Relaxed structures from a DFT study of these cases:
- a Ga dangling bond (backed by three N) with added F near the interface of Si3N4 on GaN(1-100)
- a Ga dangling bond (backed by three N) near the interface of Si3N4 on GaN(1-100)

They can include metastable forms and reference structures, such as a clean host or a free molecule. Learned potentials proposed many of the starting structures, and made any amorphous part.

A periodic cell (FGa80H18N150Si50, charge -1), relaxed in r2SCAN:
299
Lattice="12.7344 0 0 0 10.3688 0 -0.7444 -0.0573 24.4299" pbc="T T T"
Ga 4.681 2.427 0.454
Ga 10.939 2.447 0.532
Ga 7.784 2.598 0.456
N 4.556 4.472 0.526
N 1.419 9.608 0.617
Ga 1.461 2.531 0.668
N 10.82 4.463 0.748
N 1.286 4.577 0.698
N 7.688 4.612 0.698
N 10.838 9.695 0.692
Ga 1.272 7.69 0.92
Ga 10.832 7.731 0.937
Ga 4.549 7.753 0.934
N 4.735 9.694 0.855
Ga 7.71 7.723 0.957
N 7.767 9.661 0.972
N 9.335 1.957 1.541
Ga 12.535 10.336 1.528
N 3.095 1.931 1.595
N 12.537 1.921 1.553
N 6.251 1.997 1.577
Ga 2.95 5.137 1.577
Ga 3.029 10.34 1.645
Ga 9.35 0.02 1.738
Ga 6.101 5.132 1.691
Ga 9.273 5.142 1.746
Ga 12.435 5.147 1.696
N 2.91 7.089 1.75
Ga 6.22 0.062 1.796
N 6.104 7.068 1.827
N 12.41 7.105 1.849
N 9.273 7.081 1.868
Ga 12.52 2.544 3.439
Ga 3.019 2.563 3.447
N 2.978 4.514 3.423
N 12.518 9.714 3.42
Ga 6.179 2.581 3.46
Ga 9.337 2.566 3.451
N 6.128 4.517 3.509
N 9.299 4.503 3.547
N 12.477 4.493 3.498
N 2.98 9.694 3.471
N 9.349 9.722 3.546
Ga 2.935 7.73 3.579
Ga 6.131 7.757 3.61
Ga 9.302 7.759 3.639
Ga 12.474 7.755 3.631
N 6.169 9.72 3.581
N 1.398 1.909 4.345
Ga 4.554 -0.006 4.438
Ga 10.957 -0.009 4.42
N 4.591 1.941 4.406
N 7.759 1.94 4.413
N 10.932 1.935 4.388
Ga 1.368 5.124 4.391
Ga 4.531 5.159 4.438
Ga 1.374 10.335 4.381
Ga 7.761 -0.007 4.475
Ga 10.908 5.147 4.471
Ga 7.713 5.162 4.468
N 1.35 7.09 4.48
N 4.536 7.112 4.475
N 7.708 7.113 4.523
N 10.882 7.103 4.516
Ga 1.386 2.534 6.223
N 1.382 4.444 6.171
N 1.374 9.698 6.224
Ga 4.565 2.574 6.27
Ga 7.748 2.579 6.276
Ga 10.94 2.557 6.267
N 4.558 4.52 6.269
N 7.721 4.521 6.292
N 10.903 4.502 6.294
Ga 1.362 7.728 6.322
Ga 4.583 7.788 6.295
Ga 7.719 7.755 6.345
Ga 10.86 7.775 6.322
N 4.565 9.739 6.258
N 7.751 9.711 6.285
N 10.929 9.728 6.25
Ga 6.153 0 7.171
Ga 9.347 -0.017 7.179
N -0.201 1.899 7.186
N 2.976 1.916 7.186
N 9.341 1.932 7.2
N 6.159 1.95 7.215
Ga -0.2 5.136 7.209
Ga 9.315 5.144 7.229
Ga 2.951 5.159 7.22
Ga 6.132 5.163 7.227
N 6.14 7.116 7.244
N 9.289 7.096 7.246
N 3.04 7.178 7.173
N 12.416 7.159 7.172
Ga -0.2 10.317 7.188
Ga 2.953 10.332 7.179
F 1.368 5.887 8.115
Ga 2.996 2.557 9.046
Ga -0.232 7.712 9.038
Ga 2.94 7.742 9.041
N -0.185 9.68 9.031
N 2.962 9.709 9.017
N 6.153 9.719 8.978
N 9.341 9.674 8.984
Ga -0.206 2.505 9.059
Ga 6.163 2.593 9.075
Ga 9.344 2.553 9.058
N 12.449 4.413 9.077
N 3.058 4.465 9.104
N 6.159 4.534 9.066
N 9.277 4.498 9.069
Ga 9.287 7.719 9.078
Ga 6.127 7.762 9.075
Ga 4.568 0.017 9.88
Ga 7.755 -0.022 9.876
Ga 1.377 5.133 9.942
N 10.886 7.038 9.947
Ga 10.932 10.274 9.915
N 10.928 1.85 9.985
N 1.418 1.89 9.999
N 7.76 1.94 10.006
N 4.573 1.965 10.026
Ga 10.895 5.078 9.962
Ga 4.589 5.159 10.03
Ga 7.709 5.157 10.047
N 4.534 7.118 9.989
N 7.692 7.106 10.046
N 1.346 7.158 10.05
Ga 1.397 10.307 10.004
N 7.757 9.683 11.646
N 10.948 9.58 11.703
N 4.612 9.77 11.658
Ga 1.455 2.529 11.83
Ga 10.969 2.459 11.827
N 10.887 4.4 11.777
N 1.404 4.47 11.797
Ga 10.836 7.638 11.764
Ga 1.292 7.77 11.808
Ga 4.481 7.812 11.783
Ga 7.797 2.597 11.862
Ga 4.569 2.673 11.875
N 7.658 4.55 11.915
N 4.618 4.62 11.909
Ga 7.648 7.759 11.898
N 1.434 9.722 11.893
Ga 6.224 0.049 12.546
Ga 9.359 10.146 12.623
N 6.176 1.969 12.659
Ga -0.236 4.967 12.708
N -0.313 6.966 12.666
N 2.862 7.109 12.739
Ga 3.138 -0.024 12.781
N 9.379 1.736 12.801
N -0.102 1.861 12.759
Ga 9.328 4.964 12.799
Ga 2.937 5.173 12.767
N 9.268 6.947 12.782
Ga -0.234 10.26 12.763
N 5.999 7.375 12.948
N 3.037 1.938 12.988
Ga 6.121 5.301 13.05
H 6.169 2.147 13.666
Si 2.673 7.996 14.25
N 3.839 9.187 14.174
N 8.967 9.212 14.22
H 11.965 9.901 14.152
Si -0.307 7.428 14.324
N 9.289 3.888 14.385
N -0.315 4.052 14.358
N 3.159 4.36 14.43
Si 5.451 8.565 14.364
N 6.37 9.98 14.379
Si 9.578 2.199 14.515
Si -0.109 2.392 14.461
Si 9.278 7.554 14.453
Si 2.911 2.671 14.648
N 1.054 8.456 14.637
N 6.021 5.003 15.006
N 10.875 7.529 14.995
N 11.165 1.789 15.139
Si 7.874 10.053 15.19
N 1.399 2.152 15.4
N 0.28 6.294 15.445
Si 4.473 4.431 15.53
N 8.425 6.333 15.509
H 11.171 0.863 15.551
N 8.577 1.242 15.637
N 2.875 7.154 15.708
N 4.273 2.658 15.809
N 5.575 7.584 15.765
Si 9.176 4.691 15.865
Si -0.363 4.826 15.856
Si 6.762 6.315 16.038
H 10.924 7.301 15.98
Si 1.274 7.446 16.108
H 7.323 3.528 16.467
N 10.775 4.854 16.524
N 7.686 9.059 16.555
Si 4.196 7.122 16.702
H 6.711 8.809 16.694
N 2.228 0.114 16.9
N 8.246 3.573 16.899
N 4.262 5.378 16.996
Si 1.616 1.762 17.139
H 1.587 4.866 17.115
N 0.646 4.503 17.239
Si 8.648 1.896 17.302
Si 4.424 2.245 17.47
N 0.799 8.024 17.585
H 9.907 9.778 17.581
N 6.612 6.263 17.907
Si 1.039 9.726 17.856
N 12.044 9.953 17.944
N 4.785 0.602 18.029
Si 8.533 9.476 17.952
N 2.848 2.522 18.144
Si 10.862 5.349 18.129
N 3.846 8.105 18.091
Si 3.43 9.848 18.105
N 5.622 3.294 18.237
N 7.742 0.677 18.316
N 0.235 2.006 18.276
N 10.101 2.125 18.281
Si 5.371 5.095 18.256
N 10.904 7.044 18.306
Si 12.083 8.218 18.474
Si 11.499 1.054 18.708
Si 0.37 3.707 18.73
H 2.322 6.208 18.866
Si 6.211 0.28 19.03
N 9.333 5.141 18.983
N 8.464 8.087 18.967
N 11.577 4.232 19.248
N 2.087 9.857 19.244
Si 6.863 7.514 19.275
Si 9.963 3.528 19.415
Si 9.538 6.849 19.394
Si 3.415 7.004 19.418
N 6.047 9.011 19.412
N 4.75 5.85 19.712
Si 5.8 2.776 19.904
Si 2.76 2.889 19.864
N 1.571 4.175 19.918
H 7.513 4.359 19.89
N -0.149 8.366 20.085
H 5.331 8.935 20.131
N 11.037 0.453 20.361
N 6.016 1.18 20.509
N 4.317 3.266 20.504
Si 1.481 8.937 20.523
N 6.965 3.843 20.582
N 2.821 7.84 20.819
N 9.452 2.836 20.934
N 2.115 1.82 21.012
H 12.065 3.367 20.966
N 9.981 6.896 21.012
N 6.881 7.22 20.999
Si 4.769 4.8 21.117
H 10.691 6.188 21.219
Si 11.867 9.506 21.172
H 7.013 6.262 21.286
H 2.777 1.157 21.394
N -0.638 2.531 21.538
Si 1.74 4.985 21.468
Si 10.617 1.709 21.555
N 0.688 9.789 21.809
Si 8.025 3.239 21.878
N 3.34 5.204 21.884
Si 0.95 2.326 22.155
Si 5.884 1.015 22.297
N 1.152 6.399 22.357
Si 9.78 7.832 22.391
Si 6.932 8.269 22.436
H 11.551 3.904 22.479
Si 2.612 7.462 22.509
N 10.978 9.061 22.541
N 8.509 9.038 22.635
N 1.196 3.925 22.661
N 5.575 4.852 22.685
N 5.734 9.589 22.663
N 7.116 2.108 22.904
N 8.441 4.613 22.851
N 11.44 4.852 22.857
N 2.68 9.191 23.109
N 10.136 1.325 23.193
N 4.425 1.261 23.3
Si 0.318 5.206 23.433
Si 4.067 5.295 23.434
Si 9.829 10.026 23.389
Si 1.204 10.084 23.389
Si 6.986 5.338 23.524
Si 4.18 9.927 23.533
N 1.009 1.393 23.564
Si 9.943 5.163 23.581
N 6.889 7.035 23.642
N 9.887 6.826 23.735
N 3.741 6.93 23.678
H 0.008 6.799 24.098
H 6.966 9.866 24.418

A periodic cell (FGa80H18N150Si50, charge +1), relaxed in HSE06:
299
Lattice="12.7344 0 0 0 10.3688 0 -0.7444 -0.0573 24.4299" pbc="T T T"
Ga 4.669 2.421 0.437
Ga 7.767 2.596 0.439
Ga 10.915 2.439 0.5
N 4.544 4.47 0.523
Ga 1.449 2.532 0.642
N 1.411 9.612 0.613
N 10.804 4.457 0.735
N 1.277 4.581 0.688
N 7.675 4.609 0.693
N 10.823 9.693 0.681
Ga 1.26 7.69 0.893
Ga 10.813 7.731 0.915
Ga 4.537 7.755 0.922
N 4.718 9.693 0.852
Ga 7.695 7.714 0.956
N 7.748 9.651 0.974
N 12.519 1.922 1.527
N 9.318 1.951 1.531
Ga 12.519 10.338 1.493
N 3.079 1.935 1.588
N 6.235 1.994 1.574
Ga 2.939 5.142 1.55
Ga 3.014 10.343 1.621
Ga 9.334 0.014 1.721
Ga 6.089 5.13 1.669
Ga 9.259 5.141 1.723
Ga 12.412 5.151 1.654
N 2.895 7.09 1.746
Ga 6.204 0.058 1.783
N 6.083 7.065 1.836
N 12.394 7.106 1.832
N 9.264 7.078 1.872
Ga 12.48 2.542 3.387
Ga 3.005 2.567 3.421
Ga 6.163 2.572 3.442
Ga 9.31 2.559 3.421
N 2.95 4.523 3.427
N 12.499 9.725 3.405
N 6.114 4.512 3.5
N 9.278 4.499 3.535
N 12.446 4.494 3.473
N 2.96 9.708 3.466
N 9.329 9.719 3.544
Ga 2.919 7.744 3.552
Ga 6.113 7.759 3.609
Ga 9.287 7.757 3.635
Ga 12.447 7.769 3.594
N 6.145 9.721 3.583
N 1.364 1.936 4.316
Ga 1.317 5.153 4.317
Ga 1.349 10.352 4.345
Ga 4.535 -0.005 4.426
N 4.568 1.948 4.411
N 7.739 1.937 4.405
N 10.909 1.931 4.37
Ga 10.879 5.149 4.436
Ga 4.532 5.161 4.388
Ga 10.936 10.351 4.404
Ga 7.698 5.161 4.452
N 1.328 7.108 4.463
N 4.503 7.111 4.491
N 7.69 7.111 4.528
N 10.88 7.103 4.523
Ga 7.742 10.357 4.465
Ga 1.313 2.559 6.145
Ga 10.892 2.56 6.224
N 1.315 4.517 6.174
N 1.339 9.718 6.206
N 10.926 9.703 6.248
Ga 4.561 2.574 6.26
Ga 7.729 2.571 6.254
N 4.527 4.532 6.276
N 7.695 4.519 6.283
N 10.882 4.509 6.275
Ga 10.875 7.744 6.329
Ga 1.31 7.775 6.271
Ga 4.546 7.782 6.3
Ga 7.703 7.754 6.341
N 4.533 9.728 6.262
N 7.729 9.709 6.285
Ga 2.899 5.283 6.889
N 2.908 1.917 7.095
Ga 2.923 10.307 7.149
Ga 6.136 -0.015 7.18
N 6.136 1.946 7.217
N 9.323 1.928 7.187
N 12.501 1.935 7.158
Ga 9.288 5.143 7.215
Ga 12.477 5.146 7.167
Ga 6.13 5.173 7.238
N 9.287 7.096 7.246
N 12.487 7.095 7.209
N 2.924 7.16 7.19
Ga 9.333 10.34 7.168
Ga 12.504 10.344 7.168
N 6.103 7.122 7.251
F 2.496 4.786 8.73
Ga 2.677 2.455 8.866
Ga 9.353 2.548 9.048
Ga 12.449 2.526 9.024
N -0.262 4.487 9.013
Ga 12.45 7.744 9.025
N -0.211 9.679 8.999
N 2.962 9.724 9.012
N 6.134 9.714 8.993
N 9.338 9.675 8.975
Ga 6.293 2.593 9.068
N 6.245 4.528 9.056
N 9.3 4.497 9.052
Ga 2.961 7.72 9.058
Ga 6.104 7.732 9.099
Ga 9.27 7.729 9.077
Ga 4.575 0.063 9.897
N 10.878 7.05 9.945
Ga 7.761 10.334 9.888
Ga 10.916 10.286 9.913
N 1.28 1.853 9.967
N 7.829 1.921 10.024
N 10.924 1.868 9.976
N 3.849 3.197 10.002
Ga 10.869 5.101 9.958
N 4.502 6.982 9.994
N 1.318 7.134 9.956
Ga 1.354 10.273 9.991
Ga 1.129 5.241 10.07
Ga 7.761 5.167 10.071
N 7.689 7.114 10.053
N 4.832 2.057 10.211
Ga 4.744 4.967 10.182
N 4.641 9.761 11.645
N 10.97 9.588 11.689
N 7.783 9.684 11.654
Ga 1.533 2.534 11.798
Ga 11.009 2.456 11.838
N 10.94 4.402 11.753
N 1.45 4.487 11.772
Ga 10.844 7.648 11.775
Ga 1.307 7.759 11.789
Ga 4.509 7.783 11.795
Ga 7.843 2.591 11.891
N 7.711 4.546 11.922
Ga 7.674 7.769 11.92
N 1.452 9.703 11.855
Ga 4.66 2.709 12.09
N 4.744 4.655 12.081
Ga 6.255 0.043 12.573
N -0.286 6.961 12.638
Ga 9.386 10.149 12.635
N -0.041 1.871 12.74
Ga -0.215 4.962 12.741
N 2.867 7.107 12.712
N 9.432 1.735 12.8
N 6.279 1.956 12.783
Ga 9.374 4.956 12.807
Ga 2.999 5.181 12.799
N 9.293 6.94 12.778
Ga -0.207 10.268 12.752
Ga 3.171 10.333 12.777
N 3.065 1.93 13.003
N 6.031 7.385 12.961
Ga 6.212 5.332 13.151
H 6.354 2.077 13.793
N 3.867 9.166 14.144
H 11.989 9.886 14.138
Si 2.691 7.988 14.243
N 8.983 9.195 14.21
Si -0.281 7.422 14.31
N 9.327 3.878 14.381
N -0.286 4.044 14.36
N 3.171 4.353 14.449
Si 5.479 8.554 14.377
N 6.395 9.963 14.396
Si 9.617 2.189 14.521
Si -0.073 2.383 14.458
Si 9.295 7.541 14.46
N 1.075 8.45 14.613
Si 2.92 2.669 14.681
N 10.9 7.511 14.972
N 11.204 1.773 15.118
N 6.053 4.999 15.065
Si 7.905 10.038 15.198
N 1.414 2.146 15.407
N 0.308 6.286 15.423
N 8.437 6.321 15.501
H 11.212 0.863 15.56
N 8.613 1.226 15.63
Si 4.489 4.429 15.558
N 2.893 7.157 15.7
N 4.281 2.661 15.824
N 5.589 7.579 15.776
Si 9.191 4.68 15.866
Si -0.348 4.827 15.862
H 10.959 7.279 15.956
Si 6.782 6.32 16.079
Si 1.289 7.448 16.103
H 7.329 3.533 16.475
N 10.789 4.854 16.517
N 7.722 9.035 16.553
Si 4.206 7.123 16.71
H 6.742 8.807 16.689
N 2.226 0.111 16.909
N 8.262 3.557 16.884
N 4.262 5.383 17.009
H 1.587 4.866 17.136
Si 1.617 1.755 17.154
N 0.647 4.502 17.244
Si 8.657 1.882 17.299
Si 4.421 2.245 17.488
N 0.792 8.025 17.57
H 9.916 9.786 17.615
N 6.617 6.264 17.919
Si 1.036 9.724 17.864
N 12.043 9.95 17.943
N 4.778 0.607 18.041
Si 8.538 9.473 17.965
N 2.843 2.524 18.147
Si 10.868 5.342 18.129
N 3.843 8.106 18.092
Si 3.426 9.848 18.112
N 5.62 3.296 18.245
N 7.734 0.67 18.298
N 0.235 1.998 18.275
N 10.102 2.115 18.28
Si 5.373 5.096 18.267
N 10.904 7.036 18.305
Si 12.077 8.216 18.468
Si 11.498 1.048 18.71
Si 0.366 3.697 18.73
H 2.331 6.193 18.86
Si 6.209 0.282 19.028
N 9.336 5.133 18.969
N 8.462 8.082 18.976
N 11.573 4.218 19.244
N 2.085 9.85 19.246
Si 6.859 7.518 19.285
Si 9.958 3.52 19.408
Si 9.536 6.84 19.388
Si 3.414 7 19.416
N 6.043 9.013 19.405
N 4.76 5.858 19.717
Si 5.789 2.774 19.911
Si 2.752 2.889 19.866
N 1.563 4.172 19.918
H 7.499 4.355 19.895
N -0.154 8.369 20.076
H 5.333 8.938 20.127
N 11.039 0.458 20.359
N 6.017 1.18 20.511
N 4.306 3.268 20.506
Si 1.473 8.925 20.52
N 6.945 3.85 20.589
N 2.808 7.83 20.814
N 9.436 2.831 20.926
N 2.099 1.814 20.999
H 12.054 3.353 20.952
N 9.971 6.883 21.007
N 6.873 7.229 21.006
Si 4.769 4.801 21.113
H 10.681 6.18 21.221
Si 11.861 9.506 21.163
H 6.966 6.267 21.292
H 2.745 1.132 21.368
Si 10.604 1.708 21.547
Si 1.739 4.977 21.464
N -0.655 2.537 21.552
N 0.681 9.776 21.807
Si 8.01 3.235 21.872
N 3.338 5.219 21.876
Si 0.939 2.318 22.143
Si 5.877 1.012 22.295
N 1.147 6.383 22.358
Si 9.764 7.828 22.378
Si 6.922 8.268 22.439
H 11.549 3.906 22.465
Si 2.606 7.442 22.498
N 10.958 9.06 22.524
N 8.497 9.032 22.641
N 1.199 3.914 22.658
N 5.564 4.849 22.685
N 5.729 9.591 22.671
N 7.103 2.108 22.906
N 8.43 4.604 22.851
N 11.435 4.848 22.859
N 2.673 9.177 23.107
N 10.114 1.32 23.185
N 4.418 1.254 23.301
Si 0.314 5.192 23.416
Si 4.06 5.295 23.427
Si 9.812 10.02 23.372
Si 1.203 10.077 23.377
Si 6.978 5.335 23.516
Si 4.17 9.922 23.525
N 1.008 1.386 23.555
Si 9.931 5.16 23.565
N 6.875 7.031 23.644
N 9.868 6.821 23.725
N 3.728 6.923 23.68
H -0.01 6.826 24.067
H 6.94 9.846 24.418

A periodic cell (FGa80H18N150Si50, charge +1), relaxed in HSE06:
299
Lattice="12.7344 0 0 0 10.3688 0 -0.7444 -0.0573 24.4299" pbc="T T T"
Ga 4.671 2.428 0.441
Ga 7.772 2.601 0.443
Ga 10.922 2.446 0.516
N 4.546 4.477 0.515
Ga 1.448 2.538 0.648
N 1.409 9.62 0.613
N 10.808 4.465 0.738
N 1.272 4.588 0.682
N 7.688 4.614 0.681
N 10.826 9.701 0.685
Ga 1.257 7.698 0.892
Ga 10.814 7.737 0.917
Ga 4.536 7.763 0.918
N 4.716 9.702 0.852
Ga 7.697 7.723 0.954
N 7.75 9.661 0.975
N 12.525 1.932 1.55
N 9.321 1.96 1.54
Ga 2.936 5.15 1.539
Ga 12.522 10.348 1.506
N 3.077 1.946 1.593
N 6.236 2 1.574
Ga 6.102 5.141 1.644
Ga 3.012 10.355 1.625
Ga 9.335 0.022 1.726
Ga 9.26 5.148 1.727
Ga 12.415 5.158 1.662
N 2.893 7.1 1.738
Ga 6.203 0.067 1.785
N 6.085 7.076 1.828
N 12.395 7.115 1.835
N 9.264 7.086 1.872
Ga 3 2.58 3.433
Ga 6.156 2.582 3.445
Ga 9.308 2.569 3.436
Ga 12.493 2.552 3.423
N 2.945 4.538 3.407
N 12.501 9.74 3.418
N 6.137 4.52 3.455
N 9.272 4.51 3.54
N 12.447 4.506 3.483
Ga 2.912 7.762 3.546
N 2.95 9.723 3.467
N 9.325 9.73 3.549
Ga 6.111 7.777 3.602
Ga 9.28 7.767 3.637
Ga 12.447 7.782 3.6
N 6.14 9.736 3.584
Ga 1.321 5.163 4.321
Ga 4.556 5.186 4.313
Ga 1.352 0.007 4.367
Ga 4.524 0.007 4.431
Ga 10.932 -0.004 4.41
N 10.909 1.944 4.387
N 1.377 1.96 4.372
N 4.559 1.953 4.416
N 7.731 1.951 4.416
Ga 10.87 5.16 4.434
Ga 7.734 0.003 4.47
Ga 7.686 5.168 4.458
N 1.327 7.122 4.468
N 4.499 7.139 4.475
N 7.683 7.121 4.528
N 10.875 7.115 4.522
N 4.584 4.55 6.123
Ga 1.362 2.573 6.24
Ga 10.892 2.569 6.245
N 1.326 4.537 6.194
N 1.348 9.746 6.228
Ga 4.527 2.598 6.269
Ga 7.705 2.585 6.271
N 7.67 4.534 6.302
N 10.861 4.521 6.274
Ga 1.315 7.798 6.276
Ga 4.53 7.807 6.293
Ga 7.681 7.763 6.341
Ga 10.86 7.761 6.325
N 7.712 9.721 6.288
N 10.916 9.718 6.256
N 4.507 9.753 6.272
Ga 2.968 5.282 6.789
Ga 12.461 5.166 7.128
Ga 2.918 0.03 7.193
Ga 6.115 0.011 7.176
Ga 9.316 -0.018 7.17
Ga 12.5 -0.004 7.169
N 9.308 1.937 7.192
N 12.5 1.949 7.182
N 6.111 1.97 7.227
Ga 6.075 5.173 7.242
Ga 9.263 5.155 7.216
N 2.915 7.144 7.187
N 9.271 7.109 7.245
N 12.476 7.115 7.202
N 2.927 1.998 7.265
N 6.08 7.13 7.251
F 3.438 4.461 8.394
Ga 9.296 2.553 9.046
N 12.439 4.487 8.976
Ga 2.944 7.761 9.031
Ga 12.408 7.784 9.008
N -0.231 9.707 9.005
N 2.938 9.709 9.014
N 6.115 9.722 8.984
N 9.311 9.687 8.982
Ga -0.235 2.514 9.051
Ga 6.113 2.611 9.088
N 9.231 4.503 9.058
N 6.043 4.557 9.12
Ga 9.237 7.734 9.076
Ga 6.088 7.757 9.087
Ga 2.897 2.586 9.202
Ga 1.144 5.313 9.828
Ga 4.544 0.038 9.89
Ga 7.723 -0.018 9.879
Ga 10.831 5.1 9.929
N 10.855 7.049 9.931
N 1.285 7.177 9.921
Ga 10.894 10.299 9.909
N 1.324 1.838 10.03
N 7.722 1.947 10.003
N 10.904 1.884 9.968
N 4.479 7.098 10.01
N 7.657 7.104 10.046
Ga 1.356 10.277 9.993
N 4.523 2.004 10.063
Ga 7.652 5.151 10.061
Ga 4.515 5.165 10.243
N 2.56 4.346 10.436
N 7.769 9.676 11.642
N 10.948 4.388 11.726
N 10.954 9.576 11.684
N 4.627 9.768 11.653
Ga 10.981 2.437 11.829
N 1.711 4.321 11.757
Ga 10.835 7.639 11.759
Ga 1.318 7.738 11.772
Ga 4.502 7.82 11.816
Ga 1.486 2.393 11.886
Ga 7.81 2.586 11.871
Ga 4.596 2.665 11.946
N 7.702 4.537 11.921
Ga 7.659 7.756 11.906
N 1.441 9.68 11.869
N 4.738 4.605 12.073
Ga 6.243 0.028 12.563
N -0.274 6.935 12.618
Ga 9.367 10.135 12.628
N 6.207 1.942 12.68
Ga -0.226 4.965 12.684
N 2.865 7.078 12.716
N 9.402 1.726 12.794
N -0.099 1.821 12.772
Ga 9.367 4.953 12.789
N 9.289 6.932 12.764
Ga -0.233 10.217 12.767
Ga 3.168 10.312 12.797
Ga 3.063 5.168 12.892
N 3.066 1.894 13.029
N 6.026 7.362 12.961
Ga 6.214 5.288 13.142
H 6.21 2.11 13.686
N 3.874 9.136 14.146
H 11.942 9.841 14.149
Si 2.693 7.967 14.246
N 8.979 9.183 14.208
N -0.222 4.046 14.308
Si -0.271 7.407 14.297
N 9.339 3.879 14.363
Si 9.295 7.53 14.448
Si 5.488 8.534 14.378
N 6.391 9.957 14.388
Si 9.602 2.187 14.515
Si -0.076 2.372 14.468
N 3.176 4.335 14.516
N 1.079 8.442 14.607
Si 2.934 2.644 14.7
N 10.905 7.486 14.946
N 11.191 1.801 15.135
N 6.065 4.978 15.067
Si 7.901 10.031 15.195
N 1.412 2.131 15.414
N 0.319 6.281 15.414
N 8.446 6.313 15.496
H 11.202 0.909 15.613
N 8.61 1.219 15.626
Si 4.513 4.4 15.588
N 2.894 7.142 15.706
N 4.303 2.628 15.836
Si -0.321 4.816 15.839
N 5.596 7.561 15.776
Si 9.207 4.675 15.852
H 10.965 7.268 15.934
Si 6.792 6.305 16.081
Si 1.292 7.443 16.104
H 7.35 3.525 16.451
N 10.813 4.843 16.493
N 7.717 9.031 16.551
Si 4.213 7.109 16.714
H 6.738 8.808 16.696
N 2.238 0.102 16.909
N 8.279 3.55 16.867
N 4.279 5.371 17.022
H 1.611 4.837 17.112
Si 1.626 1.744 17.162
N 0.666 4.483 17.224
Si 8.666 1.876 17.297
Si 4.433 2.229 17.501
N 0.798 8.02 17.57
H 9.92 9.781 17.596
N 6.634 6.254 17.922
Si 1.044 9.717 17.865
N 12.05 9.946 17.941
Si 8.544 9.467 17.959
N 4.787 0.595 18.052
Si 10.881 5.336 18.109
N 3.852 8.097 18.093
Si 3.436 9.839 18.117
N 2.853 2.515 18.152
N 5.635 3.288 18.249
N 7.745 0.665 18.297
N 0.245 1.991 18.279
N 10.112 2.111 18.276
Si 5.39 5.09 18.278
N 10.915 7.03 18.292
Si 12.083 8.213 18.468
Si 11.507 1.043 18.714
Si 0.38 3.693 18.722
H 2.343 6.186 18.867
Si 6.222 0.276 19.035
N 9.35 5.128 18.953
N 8.476 8.076 18.969
N 11.586 4.217 19.227
N 2.091 9.846 19.246
Si 6.875 7.513 19.286
Si 9.971 3.518 19.403
Si 9.551 6.833 19.381
Si 3.425 6.996 19.422
N 6.056 9.006 19.405
N 4.775 5.858 19.723
Si 5.802 2.77 19.915
Si 2.76 2.887 19.871
N 1.572 4.171 19.913
H 7.511 4.352 19.894
N -0.149 8.367 20.076
H 5.349 8.93 20.129
N 11.044 0.456 20.36
N 6.032 1.177 20.514
N 4.318 3.264 20.505
Si 1.478 8.926 20.523
N 6.957 3.848 20.589
N 2.816 7.831 20.815
N 9.447 2.833 20.922
N 2.113 1.816 21.01
H 12.062 3.361 20.951
N 9.981 6.885 21.002
N 6.889 7.229 21.007
Si 4.776 4.797 21.115
H 10.689 6.181 21.223
Si 11.865 9.504 21.165
H 6.971 6.268 21.296
H 2.776 1.163 21.403
Si 10.613 1.709 21.549
N -0.645 2.537 21.539
Si 1.743 4.98 21.462
N 0.684 9.777 21.808
Si 8.021 3.235 21.873
N 3.343 5.212 21.873
Si 0.944 2.323 22.144
Si 5.885 1.014 22.3
N 1.153 6.388 22.356
Si 9.768 7.83 22.375
Si 6.929 8.272 22.44
H 11.548 3.912 22.461
Si 2.608 7.452 22.501
N 10.963 9.061 22.525
N 8.503 9.037 22.639
N 1.197 3.921 22.655
N 5.572 4.855 22.682
N 5.733 9.594 22.673
N 8.439 4.609 22.844
N 7.112 2.111 22.907
N 11.436 4.854 22.852
N 2.674 9.184 23.107
N 10.125 1.325 23.188
N 4.423 1.26 23.299
Si 0.314 5.199 23.413
Si 4.064 5.3 23.422
Si 9.819 10.024 23.375
Si 1.202 10.084 23.38
Si 6.989 5.34 23.51
Si 4.172 9.928 23.526
N 1.007 1.392 23.557
Si 9.936 5.165 23.567
N 6.881 7.035 23.642
N 9.871 6.826 23.724
N 3.734 6.929 23.674
H -0.015 6.83 24.065
H 6.942 9.857 24.42
